Calculated properties

formula & symmetry & system & functional & remark & result \\
\hline
an intermediate of the gas-phase ligand exchange Mo((CH3)3CN)2(N(CH3)2)2 + BH3 → MoH((CH3)3CN)2(N(CH3)2) + BH2N(CH3)2 & - & singlet, with both the old and the new bonds & ωB97M-V//ωB97X-D3(BJ) & not checked against measurements & H_rel (298 K, separated reactants as zero) -163.7 kJ mol⁻¹ \\
the gas-phase protolysis TaF5 + HBr → TaBrF4 + HF & - & - & transition-state theory with Eckart tunneling on ωB97M-V//ωB97X-D3(BJ) & this method missed its lab check on rates & log10 per-collision reaction probability (HPL, 100 °C) -7.0; log10 per-collision reaction probability (HPL, 200 °C) -6.3; log10 per-collision reaction probability (HPL, 300 °C) -5.8; log10 per-collision reaction probability (HPL, 400 °C) -5.5 \\
wurtzite AlN & - & Ca_Al-Va_Al associate, spin-polarized, total moment 1 μB at charge state -1 and 2 μB at charge state -2, not the lowest-energy structure but a metastable one at charge state -2 & HISS & the pair isn't bound at some charges; such values missed their lab check & E_em^vert (e⁻ capture, initial q = -1) 0.57 eV; optical ionization energy (vertical) for electron detrapping from charge -2 3.24 eV; vertical transition energy for radiative hole capture, initial charge state -2 3.38 eV; vertical optical transition energy for hole ionization at q = -1 6.05 eV \\
amorphous multicomponent oxide with In, Ga and Zn cations in a mole ratio of 1:1:2 & - & O atom (bonded to 2 In and 2 Zn at 2.01 to 2.28 Å), pristine structure from quench run 8 & LAK on r2SCAN geometries & such values missed their lab check; a learned potential made the glass & ¹⁷O quadrupole coupling C_Q (eQV_zz/h) -4.23 MHz \\
ordered Hf₀.₅Zr₀.₅O₂ & Pc & La_Zr-Si_Hf associate, polar orthorhombic phase, Hf and Zr in alternate (001) planes, charge 0, spin 1/2, about C1 symmetry, nucleus: Hf with 7 O at 2.09 to 2.32 Å, 3.44 Å from the atom with the most spin & HSE06 & a lower, rearranged state exists; the isotropic part lacks core polarization & ¹⁷⁷Hf HFC principal value A_ii (lowest in magnitude) -10.5 MHz; intermediate-magnitude principal value of the ¹⁷⁷Hf hyperfine tensor -11.4 MHz; principal component of A(¹⁷⁷Hf) with the largest absolute value -11.9 MHz \\
amorphous In-Zn oxide (In:Zn = 2:1) & - & O atom (bonded to 3 In and 1 Zn; 2.78 Å from the defect) at an O vacancy (charge +2; the missing O was bonded to 2 In and 2 Zn; nearest metals Zn at 2.1 Å, In at 2.4 Å, Zn at 2.5 Å, In at 2.7 Å and In at 3.2 Å) & r2SCAN & not checked against measurements; a learned potential made the glass; without the cell's charged background, about 0.2 eV higher per unit of positive charge; with the core hole its sign may differ & initial-state O 1s binding energy relative to the average for oxygen in the defect-free film 0.07 eV; initial-state ΔBE(O 1s) vs. the same atom without the defect 0.36 eV \\
amorphous Ga2O3 & - & Ga atom (neighbours O at 1.85, 1.88, 1.96, 2.01 and 2.17 Å; nearest metal Ga at 3.03 Å; 1.77 Å from the defect) at an O vacancy (charge +2; the missing O was bonded to 3 Ga; nearest metals Ga at 1.8 Å, Ga at 2.5 Å, Ga at 2.5 Å, Ga at 2.5 Å and Ga at 3.1 Å) & HSE06 ΔSCF on r2SCAN geometries & not checked against measurements; a learned potential made the glass; includes a lasting rearrangement of the glass; without the cell's charged background, about 0.2 eV higher per unit of positive charge & XPS chemical shift ΔE_b of the Ga 2p level relative to its mean in the defect-free film 0.78 eV \\
Ir & Fm-3m & substitutional Mn-Mn pair on Ir sites, 108-atom host supercell & RPBE on rescaled r2SCAN geometries & the same calculation in r2SCAN missed its lab check on indium's pairs in Cu and Ag & binding energy (most stable structure identified, positive for attraction and negative for repulsion) -0.013 eV \\
PtAl2 & Fm-3m & free-standing 1.15 nm diameter [100] nanowire, 36 atoms per repeat, as Al24Pt12 & RPBE on rescaled r2SCAN geometries & partly reconstructed from the ideal cut & electronic density of states at the Fermi energy, N(E_F) 0.307 states/(eV atom) \\
the gas-phase reaction Pt(CO)3(PH3) → Pt(CO)2(PH3) + CO & - & - & ωB97M-V//PBE0-D3(BJ) & not checked against measurements & reaction free energy at 298 K and 1 bar 8 kJ mol⁻¹; reaction free energy at 500 K and 1 bar -26 kJ mol⁻¹; reaction free energy at 700 K and 1 bar -59 kJ mol⁻¹ \\
Sn(OH)₃-OIn(OH)₂(H₂O) cluster (model of an In-, Ga-, Zn- or Sn-based oxide such as IGZO or ITO) undergoing Sn-O bond cleavage by HF in aqueous solution & - & 3 added explicit waters, c(etchant) = 1 mol/L, via initial addition of the new group to the metal & r2SCAN-D4/SMD//B3LYP-D4 & this method missed its lab check; includes the metal's uptake of water; the metal may hold too few waters; forms with a further bridge, which can be much lower, were left out & complexation free energy at 25 °C (reactant complex minus separated reactants) -109.9 kJ mol⁻¹; free energy of the Sn–F bond-forming transition state TS1 relative to the isolated reactants at 25 °C -77.9 kJ mol⁻¹; Gibbs free energy change from the separated reactants to the product complex at 25 °C -105.8 kJ mol⁻¹ \\
amorphous InZnO_x (In/Zn = 1/2) & - & O atom (bonded to 2 In and 2 Zn; 3.19 Å from the defect) at interstitial H (charge -1; as H on metal; nearest metals Zn at 1.7 Å, Zn at 1.8 Å, In at 2.9 Å, Zn at 3.0 Å and Zn at 3.2 Å) & LAK on r2SCAN geometries & such values missed their lab check; a learned potential made the glass; usually not the lowest form at this charge & ¹⁷O quadrupole coupling C_Q (eQV_zz/h) -2.33 MHz \\
α-quartz SiO₂ & P3₂21 & N_O-Zr_Si associate, global-minimum configuration found for each charge state & DD-r2SCAN & the pair may not be bound; the supercell may bias an open shell's anisotropy; not checked against measurements & lowest principal elastic dipole moment at charge 0 (positive sign: defect expands the lattice) -0.3 eV; P_2 (q = 0), elastic dipole tensor eigenvalue with P_1 ≤ P_2 ≤ P_3 (positive for expansion) 6.0 eV; maximum eigenvalue of the elastic dipole tensor P_ij for q = 0 (positive = expansive) 12.1 eV \\
BSG dielectric containing four boron atoms per 15 silicon atoms (represented by Si₃₀B₈O₇₂) & - & reaction B-O + H2 → B-H + H-O of one molecule with one B-O bond, 3 typical bonds, averaged & r2SCAN+rVV10 & this method missed its lab check on reaction energies; the glass is a bond-switching model; at some sites the attacked bond doesn't fully break & reaction energy relative to the gas-phase molecule and the pristine glass (negative = exothermic) 0.95 eV \\
bare MgO(100) & - & surface Mg atom (bonded to 5 O, and to O of the adsorbate; 0.1 Å above the adsorbate-free surface's top heavy atom) beside intact adsorbed AlMe2(OiPr), coverage 0.71 per nm² & r2SCAN ΔSCF on r2SCAN+rVV10 geometries & its lab check passed, but had no case like this; its calibration, in a metal, may not carry over & Mg 2p3/2 binding energy (referenced to the vacuum level of the adsorbate-free surface, calibrated to one measured line) 53.52 eV \\
Si vacancy near the interface in a HfO₂/SiO₂/Si(110) stack & - & 0.8 Å into the Si from interface 1, the upper (110) face of Si against SiO2, at a site bonded to 1 O + 3 Si & HSE06 & one site in one model; this method missed its lab check & A_iso(29Si) of the atom with the highest spin population, q = +1 -232.4 MHz \\
reaction Ti(N(CH3)2)3(Cp)* + H* → Ti(N(CH3)2)3* + CpH* on Si-terminated C54-TiSi2(111) precovered with 13.2 H per nm² & - & supercell area of 1.82 nm² & harmonic transition-state theory on rev-vdW-DF2 & this method missed its lab check on clean surfaces' barriers; the surface itself rearranges; the layer rearranges into a lower form than its reference; the layer has a lower arrangement that the search missed; the search may have missed a lower arrangement of the layer; may include a further rebuilding of the surface; the barrier may be too low, as DFT didn't follow the whole path; only an estimate, as no saddle converged; may be too fast, as any rise to the separated fragments isn't counted & log10 k_fwd (s⁻¹ per site, unit coverages) at 200 °C -3.2; log10 k_fwd (s⁻¹ per site, unit coverages) at 300 °C -0.5; log10 k_fwd (s⁻¹ per site, unit coverages) at 400 °C 1.4 \\
polar orthorhombic (Pca21) Hf0.5Zr0.5O2 with Y on 12.5% of the cation sites and compensating vacancies on 3.12% of the O sites & - & clamped to the polar phase's (111) plane at -2% biaxial strain, in its own lowest orientation, one quasi-random Hf14Zr14Y4O62 cell & PBEsol & not checked against measurements & calculated energy band gap (counting any defect levels) 3.79 eV \\
Ru substituting for Sc at the coincidence interface of Al3Sc(111) with Ti-terminated TiN(111) & - & one solute atom per 0.87 nm², matched at 1:4 surface cells, rotated by 0°, TiN strained by -3.4% and -3.4% & RPBE & not checked against measurements; an idealized interface, with no sites tried inside the TiN & E_seg at the most stable segregation site, relative to a substitutional site in bulk Al₃Sc (negative if bound) -1.17 eV \\
SiH₂N(C(CH₃)(NCH₃))(CH₃)(ads) → Me-amd(ads) + SiH₂(ads) on NiSi(010) with Ni/Si termination (axes b < a < c) & - & Me-amd: N,N'-dimethylacetamidinate & harmonic transition-state theory on rev-vdW-DF2 & this method missed its lab check on barriers & base-10 logarithm of the forward reaction rate constant in s⁻¹ at 200 °C 8.9; base-10 logarithm of the forward reaction rate constant in s⁻¹ at 300 °C 9.7; base-10 logarithm of the forward reaction rate constant in s⁻¹ at 400 °C 10.2; log10 of the reverse rate coefficient in s⁻¹ per surface site at 300 °C, for unit coverages of the reacting species 2.6 \\
V₃Si & Pm-3n & random substitution of silicon by vanadium, 25% of Si sites, equivalent to 6.2 per 100 total lattice sites, no thermal vibrations, isotropic average & PBEsol + Kubo-Greenwood & may be somewhat high, as the method gives the perfect crystal a resistivity too & ρ_res 71.6 μΩ-cm; residual electrical resistivity normalized by defect concentration 11 μΩ cm per % of sites \\
a bilayer of MoSSe (S-Mo-Se from the bottom) on MoSSe (Se-Mo-S from the bottom) with its upper layer shifted 5/12 of the cell's long diagonal from AbA AbA stacking & - & at -2% biaxial strain, sites lettered from the bottom, anions in capitals, AbA BcB is at 1/3 & r2SCAN+rVV10 & not checked against measurements & total energy relative to the AbA BcB configuration 8.40 meV per unit cell; interlayer spacing d (between the facing atomic planes) 3.156 Å; dipole potential step (upper vacuum relative to lower vacuum) -38.9 mV \\
zinc-blende SiGe & F-43m & B on Si's site next to a vacancy of Si, an ordered alloy, net spin 1 μB at charge 0 and 2 μB at charge -1 & HISS & the spin is unsure; such barriers missed their lab check, and real ones can be far lower & E_b (Marcus), electron capture, q = 0 0.93 eV; Marcus activation energy for hole capture by the defect in charge state -1 0.36 eV \\
isolated Al atom adsorbed on the basal plane of single-layer 1T-PtS₂ & - & - & r2SCAN+rVV10 & this method missed its lab check on barriers; the adatom is metastable, as it's lower once it enters or rearranges the surface; it may sink or react before it hops; a lower route may have been missed; may depend on the cell and k-mesh & E_d (hopping, easiest direction) 0.542 eV \\